{"formula": "SnSb₂F₈", "sg": "#12", "xc": "r²SCAN+rVV10", "computed direct band gap with SOC [eV]": 3.48}